Relaxed structures from a DFT study of interstitial Si near the interface of SiO2 on Si(001) (model 3)

They can include metastable forms and reference structures, such as a clean host or a free molecule. Learned potentials proposed many of the starting structures, and made any amorphous part.

A periodic cell (H6O69Si134, charge -2), relaxed in r2SCAN:
209
Lattice="10.8886 0 0 0 10.8886 0 0.5359 0.1607 30.0152" pbc="T T T"
O 2.804 8.205 0.145
O 8.315 2.71 0.252
Si 1.655 7.116 0.638
Si 3.926 9.321 0.65
Si 4.412 4.11 0.678
Si 1.3 1.315 0.763
Si 7.252 1.572 0.817
Si 7.458 7.397 0.808
Si 9.144 9.111 0.785
Si 9.424 3.778 0.865
Si 2.817 5.42 1.864
Si 2.835 0.043 1.993
Si 8.326 5.529 1.991
Si 0.089 8.22 2
Si 5.571 8.227 1.963
Si 5.683 2.78 2.096
Si 8.301 10.853 2.129
Si 10.92 2.625 2.205
Si 1.482 4.097 3.34
Si 4.213 6.78 3.282
Si 4.223 1.398 3.358
Si 6.983 4.186 3.431
Si 9.71 6.803 3.404
Si 1.454 9.582 3.374
Si 6.832 9.581 3.436
Si 9.619 1.28 3.557
Si 2.847 8.166 4.644
Si 2.846 2.752 4.7
Si 0.157 5.441 4.745
Si 5.547 5.491 4.735
Si 8.271 8.181 4.691
Si 5.523 0.056 4.782
Si 8.28 2.758 4.773
Si 0.14 10.858 4.833
Si 1.497 1.393 6.106
Si 6.904 1.414 6.123
Si 4.194 4.111 6.081
Si 9.669 4.091 6.111
Si 1.511 6.829 6.071
Si 6.923 6.847 6.095
Si 4.163 9.53 6.075
Si 9.615 9.505 6.118
Si 5.546 2.77 7.448
Si 2.844 5.467 7.438
Si 8.287 5.46 7.426
Si 5.547 8.204 7.436
Si 11.005 8.157 7.425
Si 2.832 10.898 7.44
Si 8.272 10.912 7.442
Si 11.01 2.731 7.458
Si 4.189 1.395 8.781
Si 9.631 1.379 8.82
Si 1.483 4.094 8.798
Si 6.928 4.111 8.804
Si 4.195 6.835 8.806
Si 9.651 6.809 8.793
Si 1.453 9.54 8.788
Si 6.898 9.57 8.807
Si 5.541 0.073 10.141
Si 2.843 2.74 10.141
Si 11.002 5.434 10.133
Si 5.566 5.471 10.142
Si 2.817 8.197 10.14
Si 8.274 8.18 10.102
Si 8.267 2.747 10.166
Si 10.993 10.892 10.151
Si 1.487 1.37 11.493
Si 6.875 1.418 11.549
Si 4.215 4.096 11.501
Si 9.645 4.102 11.519
Si 1.475 6.789 11.487
Si 6.933 6.832 11.493
Si 9.6 9.531 11.485
Si 4.165 9.609 11.474
Si 11.017 2.72 12.823
Si 2.884 5.467 12.84
Si 10.928 8.102 12.783
Si 5.571 8.267 12.751
Si 8.238 10.892 12.827
Si 5.529 2.799 12.941
Si 8.259 5.45 12.863
Si 2.817 10.914 12.893
Si 9.596 1.379 14.128
Si 4.261 6.936 14.12
Si 1.402 9.433 14.094
Si 1.507 4.081 14.173
Si 9.592 6.806 14.244
Si 6.866 9.558 14.222
Si 4.192 1.379 14.308
Si 6.945 4.138 14.312
Si 10.894 10.759 15.362
Si 11.021 5.427 15.511
Si 5.763 5.824 15.537
Si 2.842 8.21 15.472
Si 8.432 2.804 15.58
Si 3.028 2.966 15.59
Si 8.23 8.208 15.593
Si 5.592 10.945 15.657
O 1.153 0.759 16.18
Si 4.261 4.596 16.666
Si 1.714 6.596 16.735
Si 7.294 1.214 16.888
Si 4.021 9.655 16.866
Si 9.383 9.766 16.85
Si 10.28 3.774 16.951
Si 0.759 1.964 17.186
O 2.314 2.665 17.209
Si 6.896 7.123 17.212
O 2.859 5.42 17.321
O 8.347 10.929 17.404
H 3.114 10.546 17.643
O 5.015 3.989 17.976
O 1.069 7.193 18.123
O 6.74 1.982 18.246
H 9.558 3.955 18.22
O 9.982 8.992 18.191
Si 5.368 8.509 18.346
Si 1.827 4.157 18.405
O 0.365 1.271 18.606
Si 6.248 3.401 18.837
O 7.477 4.462 18.944
O 9.542 6.424 18.9
Si 10.604 7.66 18.878
Si 7.959 6.022 19.095
O 6.008 9.75 19.25
O 4.716 7.484 19.485
Si 10.887 1.178 20.167
O 5.648 3.182 20.312
O 11.053 8.063 20.386
O 9.287 1.055 20.476
O 4.7 0.754 20.734
O 7.74 6.344 20.701
Si 5.641 10.334 20.716
O 0.68 10.698 20.729
O 0.557 2.502 20.881
Si 4.526 7.611 21.093
Si 4.691 2.291 21.25
O 3.171 2.783 21.249
Si 10.933 9.346 21.358
O 7.021 10.766 21.424
O 3.02 7.148 21.466
O 4.841 9.155 21.508
Si 8.586 0.136 21.626
O 1.529 4.869 21.582
O 9.352 9.598 21.637
Si 1.701 3.245 21.736
O 5.521 6.662 21.936
Si 7.023 6.109 22.14
Si 2.351 5.999 22.39
O 7.004 4.546 22.598
O 5.327 2.448 22.735
O 0.803 9.073 22.75
O 8.785 0.858 23.052
O 3.534 5.193 23.144
O 1.419 2.774 23.256
O 7.708 6.949 23.353
O 1.437 6.671 23.536
Si 6.272 3.465 23.571
H 1.902 3.197 23.973
Si 0.685 8.03 23.975
O 10.04 7.673 24.242
O 7.315 2.557 24.404
Si 8.153 1.175 24.498
O 5.389 4.279 24.661
Si 3.987 5.071 24.682
Si 8.585 7.193 24.696
O 7.212 10.808 24.955
O 4.15 6.537 25.328
O 1.327 8.664 25.295
O 2.797 4.206 25.371
O 9.393 1.412 25.506
O 8.701 5.795 25.52
O 7.982 8.366 25.651
O 5.465 8.825 25.757
H 2.869 10.575 25.89
Si 6.912 9.553 25.953
O 0.792 2.704 26.202
Si 4.578 7.638 26.442
Si 2.155 9.426 26.459
Si 10.187 2.223 26.655
Si 2.074 3.568 26.674
O 9.354 3.586 26.965
Si 8.981 5.17 26.996
O 3.244 8.345 27.031
O 3.153 2.598 27.372
O 5.312 4.148 27.437
O 6.961 10.17 27.453
O 1.671 4.78 27.647
O 5.428 6.826 27.563
O 1.123 9.956 27.584
O 5.413 1.436 27.746
O 10.219 6.004 27.657
O 7.627 5.349 27.849
O 10.367 1.175 27.877
Si 4.608 2.806 28.048
Si 6.045 5.434 28.14
Si 6.17 0.217 28.528
Si 0.584 5.527 28.59
Si 11.047 10.77 28.609
O 9.942 9.752 29.213
O 1.36 6.739 29.315
O 5.094 10.179 29.302
H 7.7 7.315 29.388
O 7.216 0.919 29.523
O 4.457 3.099 29.626
O 10.878 4.449 29.618
O 5.782 5.344 29.735
H 2.363 2.439 29.805
O 0.995 0.376 29.885

A periodic cell (H6O69Si134), relaxed in r2SCAN:
209
Lattice="10.8886 0 0 0 10.8886 0 0.5359 0.1607 30.0152" pbc="T T T"
O 2.81 8.199 0.145
O 8.319 2.709 0.242
Si 4.402 4.104 0.638
Si 1.658 7.106 0.601
Si 3.927 9.324 0.62
Si 1.281 1.303 0.721
Si 9.14 9.104 0.737
Si 7.249 1.568 0.775
Si 9.432 3.782 0.826
Si 7.449 7.387 0.759
Si 2.819 5.415 1.843
Si 5.574 8.219 1.935
Si 2.825 0.042 1.965
Si 8.318 5.526 1.957
Si 0.09 8.212 1.963
Si 5.675 2.771 2.06
Si 8.302 10.849 2.093
Si 0.041 2.633 2.179
Si 4.222 1.389 3.327
Si 1.487 4.099 3.321
Si 4.22 6.77 3.256
Si 1.453 9.574 3.342
Si 6.981 4.172 3.394
Si 9.709 6.795 3.368
Si 6.838 9.573 3.404
Si 9.63 1.273 3.516
Si 2.848 8.158 4.63
Si 2.852 2.745 4.688
Si 0.155 5.442 4.731
Si 5.555 5.476 4.718
Si 8.275 8.171 4.684
Si 5.528 0.045 4.761
Si 8.287 2.744 4.754
Si 0.144 10.853 4.814
Si 1.501 1.385 6.09
Si 6.909 1.399 6.106
Si 4.206 4.099 6.07
Si 9.675 4.083 6.093
Si 1.51 6.823 6.059
Si 6.926 6.83 6.078
Si 4.17 9.522 6.058
Si 9.627 9.498 6.103
Si 8.292 5.447 7.424
Si 2.849 5.46 7.433
Si 5.554 8.191 7.431
Si 11.014 8.151 7.435
Si 2.837 10.891 7.437
Si 8.28 10.9 7.441
Si 11.018 2.724 7.46
Si 5.556 2.753 7.453
Si 4.199 1.373 8.786
Si 9.642 1.363 8.818
Si 1.497 4.087 8.801
Si 6.937 4.101 8.808
Si 4.201 6.823 8.801
Si 9.66 6.789 8.791
Si 1.465 9.537 8.795
Si 6.908 9.555 8.802
Si 8.278 8.156 10.114
Si 2.853 2.72 10.16
Si 8.278 2.725 10.184
Si 11.021 5.433 10.155
Si 5.567 5.459 10.152
Si 2.838 8.197 10.159
Si 5.553 10.935 10.16
Si 11.003 10.886 10.173
Si 1.508 1.348 11.524
Si 4.226 4.08 11.515
Si 9.671 4.074 11.526
Si 1.489 6.805 11.503
Si 6.921 6.822 11.504
Si 9.609 9.508 11.486
Si 4.198 9.584 11.517
Si 6.877 1.399 11.567
Si 8.264 5.425 12.843
Si 2.908 5.475 12.847
Si 10.953 8.125 12.827
Si 5.581 8.236 12.837
Si 8.22 10.843 12.839
Si 11.05 2.705 12.87
Si 2.855 10.906 12.941
Si 5.527 2.77 12.986
Si 9.617 1.297 14.114
Si 1.541 4.126 14.184
Si 9.576 6.787 14.205
Si 4.269 6.881 14.194
Si 1.47 9.424 14.159
Si 6.939 4.156 14.318
Si 6.878 9.545 14.305
Si 4.183 1.385 14.401
Si 10.98 10.776 15.432
Si 8.283 2.625 15.523
Si 10.983 5.438 15.469
Si 2.782 8.058 15.541
Si 5.764 5.789 15.641
Si 8.281 8.153 15.614
Si 3.044 3.061 15.675
Si 5.553 10.905 15.767
O 1.099 0.975 16.185
Si 9.979 3.707 16.676
Si 4.612 4.304 16.889
Si 1.652 6.434 16.851
Si 3.983 9.533 16.9
Si 9.494 9.665 16.871
Si 7.327 1.077 17.038
Si 0.674 2.124 17.247
O 2.163 2.932 17.239
Si 6.965 7.082 17.268
O 8.404 10.784 17.318
O 5.848 3.379 17.427
H 3.066 10.432 17.662
H 9.635 4.131 18.037
O 1.052 7.332 18.114
Si 2.195 4.567 18.311
O 3.859 4.659 18.302
O 9.939 8.98 18.29
Si 5.409 8.482 18.382
O 11.157 1.368 18.608
O 7.241 1.726 18.559
Si 6.622 3.196 18.84
O 9.607 6.406 18.985
Si 10.631 7.673 18.962
O 7.701 4.385 19.077
Si 8.039 5.982 19.166
O 6.023 9.769 19.23
O 4.781 7.473 19.525
O 5.653 3.19 20.114
Si 10.859 1.236 20.19
O 9.272 1.122 20.526
O 11.091 8.082 20.458
O 4.686 0.8 20.637
O 7.711 6.396 20.716
Si 5.633 10.381 20.687
O 0.661 10.743 20.7
O 0.562 2.555 20.873
O 3.176 2.915 20.966
Si 4.677 2.357 21.09
Si 4.535 7.656 21.121
O 3.02 7.195 21.449
Si 10.927 9.402 21.374
O 6.995 10.825 21.419
O 4.82 9.217 21.484
Si 8.566 0.16 21.631
O 1.528 4.914 21.562
O 9.332 9.623 21.596
Si 1.752 3.294 21.66
O 5.52 6.74 22.009
Si 7.013 6.153 22.163
Si 2.335 6.055 22.371
O 5.254 2.55 22.593
O 6.984 4.578 22.571
O 0.774 9.177 22.787
O 8.787 0.828 23.078
O 3.513 5.244 23.126
O 1.653 2.73 23.166
O 7.734 6.968 23.364
Si 6.218 3.484 23.501
O 1.415 6.738 23.502
H 2.085 3.198 23.888
Si 0.681 8.094 23.979
O 7.229 2.528 24.318
O 10.044 7.729 24.279
Si 8.098 1.175 24.485
O 5.355 4.278 24.622
Si 3.963 5.085 24.658
Si 8.596 7.217 24.709
O 7.164 10.807 24.946
O 2.773 4.197 25.325
O 4.117 6.529 25.349
O 1.352 8.696 25.299
O 9.305 1.448 25.525
O 8.716 5.81 25.522
O 7.966 8.368 25.671
O 5.442 8.819 25.744
Si 6.886 9.549 25.937
H 2.895 10.605 25.922
O 0.761 2.692 26.161
Si 4.559 7.641 26.441
Si 2.172 9.451 26.466
Si 10.157 2.235 26.642
Si 2.042 3.561 26.62
O 9.36 3.609 26.992
Si 8.973 5.187 26.995
O 3.243 8.36 27.055
O 3.123 2.606 27.345
O 5.29 4.157 27.42
O 6.939 10.167 27.442
O 1.64 4.782 27.59
O 5.413 6.838 27.57
O 1.135 9.973 27.597
O 5.392 1.447 27.728
O 10.19 6.031 27.687
O 7.611 5.355 27.842
O 10.354 1.185 27.868
Si 4.578 2.814 28.012
Si 6.029 5.44 28.116
Si 6.154 0.227 28.492
Si 0.582 5.527 28.554
Si 11.027 10.775 28.585
O 9.918 9.741 29.175
O 1.375 6.728 29.288
H 7.696 7.313 29.341
O 5.082 10.198 29.292
O 7.208 0.921 29.493
O 4.427 3.099 29.601
O 10.909 4.446 29.607
H 2.343 2.396 29.735
O 5.776 5.342 29.72
O 0.925 0.361 29.911

A periodic cell (H6O69Si134), relaxed in r2SCAN:
209
Lattice="10.8886 0 0 0 10.8886 0 0.5359 0.1607 30.0152" pbc="T T T"
O 2.814 8.204 0.137
O 8.321 2.711 0.242
Si 4.421 4.115 0.636
Si 1.66 7.116 0.602
Si 3.938 9.324 0.61
Si 1.296 1.305 0.715
Si 9.152 9.105 0.748
Si 7.259 1.565 0.78
Si 9.429 3.785 0.831
Si 7.459 7.389 0.764
Si 2.825 5.419 1.835
Si 5.581 8.221 1.932
Si 2.841 0.045 1.958
Si 8.325 5.53 1.964
Si 0.101 8.218 1.974
Si 5.688 2.778 2.062
Si 8.313 10.852 2.1
Si 0.047 2.632 2.171
Si 4.231 1.393 3.323
Si 1.493 4.1 3.313
Si 4.225 6.773 3.252
Si 1.466 9.583 3.342
Si 6.992 4.176 3.399
Si 9.717 6.799 3.373
Si 6.843 9.575 3.403
Si 9.639 1.28 3.519
Si 2.856 8.163 4.629
Si 2.857 2.746 4.681
Si 0.164 5.442 4.73
Si 5.562 5.48 4.715
Si 8.279 8.175 4.683
Si 5.533 0.049 4.759
Si 8.298 2.75 4.758
Si 0.153 10.859 4.814
Si 1.507 1.391 6.09
Si 6.914 1.404 6.1
Si 4.214 4.098 6.059
Si 9.684 4.089 6.099
Si 1.519 6.825 6.056
Si 6.929 6.835 6.077
Si 4.175 9.527 6.059
Si 9.63 9.505 6.098
Si 5.558 2.754 7.448
Si 2.865 5.458 7.421
Si 8.294 5.454 7.426
Si 5.558 8.195 7.432
Si 11.014 8.154 7.425
Si 2.84 10.897 7.438
Si 8.282 10.909 7.434
Si 0.14 2.729 7.464
Si 4.203 1.378 8.788
Si 9.639 1.37 8.813
Si 1.519 4.094 8.795
Si 6.935 4.104 8.802
Si 4.211 6.816 8.798
Si 9.661 6.801 8.79
Si 1.46 9.538 8.786
Si 6.909 9.567 8.798
Si 11.039 5.442 10.133
Si 2.829 8.181 10.136
Si 8.278 8.176 10.114
Si 2.866 2.729 10.169
Si 8.277 2.738 10.178
Si 5.579 5.461 10.161
Si 5.547 10.934 10.164
Si 10.993 10.884 10.163
Si 1.495 1.347 11.501
Si 4.236 4.093 11.535
Si 9.695 4.093 11.495
Si 1.48 6.812 11.507
Si 6.941 6.835 11.505
Si 4.184 9.548 11.489
Si 9.604 9.52 11.502
Si 6.879 1.406 11.559
Si 11.033 2.703 12.844
Si 8.341 5.473 12.821
Si 10.943 8.125 12.849
Si 5.555 8.206 12.832
Si 8.212 10.86 12.849
Si 2.885 5.482 12.857
Si 2.815 10.859 12.882
Si 5.555 2.781 12.992
Si 9.603 1.33 14.126
Si 1.503 4.113 14.169
Si 4.244 6.869 14.225
Si 1.411 9.45 14.187
Si 4.142 1.324 14.285
Si 7.032 4.209 14.269
Si 9.605 6.82 14.296
Si 6.846 9.538 14.271
Si 8.322 2.7 15.549
Si 3.07 2.995 15.528
Si 11.027 5.415 15.548
Si 10.913 10.821 15.473
Si 5.747 5.71 15.607
Si 2.797 8.144 15.552
Si 8.226 8.219 15.65
Si 5.531 10.931 15.683
O 1.093 1.002 16.171
Si 5.144 3.632 16.299
Si 10.043 3.703 16.793
Si 1.682 6.555 16.887
Si 3.969 9.631 16.901
Si 9.334 9.82 16.943
Si 7.154 1.236 16.963
O 2.381 2.847 17.202
Si 6.844 7.107 17.221
Si 0.818 2.144 17.282
O 8.27 10.974 17.434
O 2.776 5.479 17.479
H 3.042 10.546 17.629
O 4.753 3.82 18.068
O 0.929 7.266 18.147
H 9.621 4.098 18.153
O 9.85 9.038 18.301
O 6.679 1.939 18.401
Si 5.328 8.505 18.385
Si 2.964 4.18 18.501
O 0.422 1.359 18.636
O 7.302 4.471 18.923
O 9.445 6.432 18.929
Si 6.127 3.354 18.953
Si 10.489 7.687 18.95
Si 7.862 6.019 19.117
O 5.964 9.764 19.257
O 4.724 7.468 19.529
Si 10.891 1.206 20.189
O 5.512 3.224 20.421
O 9.286 1.077 20.454
O 10.959 8.07 20.452
O 7.663 6.304 20.72
Si 5.629 10.346 20.736
O 0.669 10.708 20.722
O 4.67 0.757 20.778
O 0.535 2.533 20.905
Si 4.518 7.619 21.139
Si 4.631 2.258 21.383
Si 10.911 9.38 21.402
O 7.017 10.8 21.401
O 3.102 2.704 21.461
O 1.543 4.887 21.526
O 3 7.179 21.478
O 4.856 9.158 21.538
Si 8.571 0.199 21.632
O 9.346 9.671 21.718
Si 1.629 3.276 21.815
O 5.484 6.654 21.995
Si 6.982 6.087 22.18
Si 2.328 6.013 22.378
O 6.977 4.524 22.634
O 5.342 2.397 22.828
O 0.814 9.103 22.774
O 8.731 0.983 23.028
O 3.5 5.196 23.14
O 1.212 2.921 23.33
O 7.695 6.941 23.358
O 1.398 6.666 23.518
Si 6.261 3.461 23.64
H 1.731 3.298 24.048
Si 0.675 8.034 23.976
O 10.024 7.695 24.229
Si 8.146 1.205 24.511
O 7.298 2.586 24.513
O 5.358 4.305 24.684
Si 3.954 5.093 24.677
Si 8.583 7.19 24.691
O 7.234 10.803 24.931
O 4.112 6.561 25.319
O 1.322 8.629 25.313
O 2.77 4.222 25.369
O 9.406 1.401 25.505
O 8.711 5.786 25.505
O 7.977 8.35 25.657
O 5.464 8.836 25.731
H 2.846 10.578 25.848
Si 6.918 9.55 25.924
O 0.794 2.702 26.224
Si 4.575 7.656 26.422
Si 2.156 9.429 26.443
Si 10.185 2.222 26.654
Si 2.079 3.566 26.674
O 9.351 3.581 26.972
Si 8.986 5.166 26.977
O 3.26 8.376 27.039
O 3.168 2.594 27.354
O 5.326 4.152 27.428
O 6.971 10.166 27.43
O 5.431 6.835 27.539
O 10.227 6 27.637
O 1.135 9.969 27.58
O 5.434 1.443 27.729
O 1.7 4.775 27.665
O 7.638 5.363 27.844
O 10.358 1.179 27.889
Si 4.622 2.808 28.022
Si 6.053 5.447 28.11
Si 6.183 0.215 28.491
Si 0.592 5.532 28.562
Si 11.041 10.765 28.588
O 9.936 9.733 29.184
O 1.353 6.754 29.296
H 7.715 7.317 29.343
O 5.104 10.184 29.278
O 7.231 0.9 29.503
O 4.462 3.095 29.608
O 10.891 4.463 29.609
H 2.356 2.404 29.733
O 5.786 5.359 29.714
O 0.961 0.349 29.901

A periodic cell (H6O69Si134), relaxed in r2SCAN:
209
Lattice="10.8886 0 0 0 10.8886 0 0.5359 0.1607 30.0152" pbc="T T T"
O 2.808 8.214 0.136
O 8.313 2.725 0.235
Si 4.426 4.11 0.641
Si 1.655 7.123 0.598
Si 3.925 9.335 0.62
Si 1.299 1.31 0.712
Si 7.258 1.575 0.776
Si 9.425 3.796 0.824
Si 7.462 7.4 0.764
Si 9.156 9.115 0.753
Si 2.829 5.428 1.825
Si 5.582 8.235 1.928
Si 2.839 0.058 1.968
Si 8.329 5.542 1.965
Si 0.106 8.23 1.976
Si 5.696 2.786 2.068
Si 8.32 10.867 2.097
Si 0.047 2.643 2.161
Si 4.229 6.785 3.246
Si 4.239 1.406 3.324
Si 1.497 4.113 3.3
Si 1.469 9.597 3.349
Si 6.998 4.189 3.402
Si 9.725 6.812 3.371
Si 6.85 9.59 3.396
Si 9.646 1.296 3.518
Si 2.87 8.18 4.628
Si 2.869 2.771 4.671
Si 0.179 5.46 4.722
Si 5.569 5.5 4.714
Si 8.291 8.196 4.676
Si 5.548 0.067 4.755
Si 8.311 2.768 4.759
Si 0.166 10.883 4.818
Si 1.531 1.42 6.083
Si 6.929 1.42 6.1
Si 4.218 4.122 6.059
Si 9.703 4.111 6.091
Si 1.532 6.843 6.051
Si 6.945 6.856 6.069
Si 4.195 9.547 6.054
Si 9.642 9.526 6.094
Si 2.871 0.041 7.428
Si 8.303 0.04 7.437
Si 5.574 2.779 7.437
Si 2.875 5.486 7.429
Si 8.319 5.482 7.414
Si 0.144 8.18 7.416
Si 5.583 8.222 7.426
Si 0.167 2.76 7.455
Si 4.237 1.404 8.791
Si 9.677 1.396 8.797
Si 1.523 4.126 8.809
Si 6.959 4.129 8.779
Si 9.683 6.829 8.785
Si 4.232 6.853 8.79
Si 1.486 9.575 8.761
Si 6.936 9.582 8.805
Si 8.313 2.767 10.145
Si 5.61 5.492 10.133
Si 2.855 8.239 10.118
Si 8.313 8.197 10.126
Si 11.032 10.914 10.147
Si 5.598 0.079 10.17
Si 2.888 2.756 10.159
Si 11.043 5.487 10.155
Si 1.523 1.375 11.498
Si 6.967 1.431 11.55
Si 4.272 4.128 11.498
Si 9.677 4.125 11.503
Si 6.964 6.844 11.505
Si 1.51 6.883 11.489
Si 4.202 9.608 11.487
Si 9.654 9.555 11.496
Si 11.057 2.752 12.811
Si 2.921 5.535 12.794
Si 5.595 8.259 12.793
Si 5.601 2.795 12.924
Si 8.318 5.479 12.881
Si 10.993 8.194 12.863
Si 2.866 10.93 12.914
Si 8.32 10.91 12.875
Si 1.586 4.136 14.068
Si 9.734 1.368 14.188
Si 4.283 6.914 14.167
Si 1.456 9.531 14.229
Si 6.896 9.574 14.227
Si 4.209 1.457 14.267
Si 6.988 4.156 14.311
Si 9.637 6.852 14.266
Si 11.062 5.401 15.44
Si 2.791 2.808 15.545
Si 2.856 8.184 15.546
Si 8.39 2.704 15.563
Si 5.721 5.718 15.609
Si 8.222 8.204 15.619
Si 11.016 10.861 15.641
Si 5.559 10.951 15.62
Si 4.102 4.406 16.53
O 1.136 0.758 16.679
Si 10.139 3.709 16.741
Si 1.7 6.533 16.773
Si 7.232 1.153 16.919
Si 4.045 9.662 16.904
Si 9.365 9.756 16.907
Si 6.852 7.102 17.218
O 2.862 5.376 17.323
O 8.274 10.878 17.447
Si 0.911 2.21 17.464
H 3.137 10.574 17.648
O 4.747 3.864 17.995
H 9.708 4.203 18.064
O 6.611 1.961 18.212
O 0.996 7.051 18.156
O 9.946 8.915 18.2
Si 5.351 8.495 18.398
O 1.97 3.054 18.484
O 10.827 1.537 18.661
Si 6.084 3.353 18.829
O 7.296 4.435 18.868
O 9.453 6.361 18.91
Si 10.538 7.574 18.902
Si 2.726 4.388 19.022
Si 7.864 5.972 19.083
O 5.993 9.692 19.347
O 4.649 7.439 19.471
Si 10.659 1.199 20.205
O 5.479 3.136 20.298
O 10.98 7.994 20.397
O 9.072 1.029 20.574
O 0.488 10.666 20.594
O 7.637 6.277 20.678
O 4.625 0.694 20.773
Si 5.548 10.258 20.808
O 0.405 2.394 21.08
Si 4.415 7.533 21.084
Si 4.578 2.225 21.289
O 3.039 2.697 21.273
Si 10.831 9.322 21.314
O 2.915 7.018 21.407
O 4.677 9.081 21.519
O 9.246 9.519 21.625
O 6.888 10.66 21.603
O 1.397 4.736 21.712
Si 8.465 10.935 21.715
Si 1.583 3.111 21.891
O 5.435 6.612 21.928
Si 6.938 6.063 22.13
Si 2.255 5.925 22.408
O 6.93 4.496 22.567
O 0.749 9.094 22.692
O 5.235 2.423 22.751
O 8.764 0.735 23.138
O 3.466 5.156 23.153
O 7.637 6.906 23.33
O 1.444 2.625 23.415
O 1.371 6.68 23.521
Si 6.214 3.43 23.566
Si 0.621 8.055 23.923
H 1.942 3.098 24.092
O 9.969 7.706 24.173
O 7.272 2.526 24.376
Si 8.104 1.147 24.542
O 5.354 4.264 24.658
Si 3.949 5.051 24.681
Si 8.537 7.184 24.652
O 7.134 10.811 25.009
O 1.254 8.69 25.25
O 4.107 6.518 25.322
O 2.773 4.174 25.382
O 8.705 5.792 25.482
O 9.33 1.418 25.559
O 7.918 8.336 25.623
O 5.404 8.82 25.769
H 2.845 10.566 25.84
Si 6.861 9.523 25.958
O 0.758 2.705 26.251
Si 4.512 7.629 26.431
Si 2.106 9.433 26.405
Si 10.144 2.238 26.683
Si 2.054 3.558 26.693
O 9.32 3.607 26.987
Si 8.963 5.193 26.967
O 3.166 8.332 27
O 3.138 2.591 27.392
O 5.303 4.148 27.426
O 1.093 9.989 27.54
O 6.945 10.116 27.473
O 1.68 4.797 27.648
O 10.204 6.023 27.636
O 5.354 6.829 27.572
O 5.427 1.439 27.718
O 7.602 5.405 27.809
O 10.326 1.201 27.921
Si 4.609 2.8 28.027
Si 6.022 5.449 28.108
Si 6.168 0.214 28.499
Si 0.574 5.55 28.554
Si 11.03 10.778 28.584
O 9.937 9.742 29.19
O 1.338 6.766 29.295
H 7.723 7.323 29.343
O 5.071 10.212 29.291
O 7.218 0.909 29.503
O 4.476 3.081 29.617
O 10.88 4.473 29.596
H 2.362 2.421 29.744
O 5.794 5.347 29.715
O 0.985 0.35 29.88
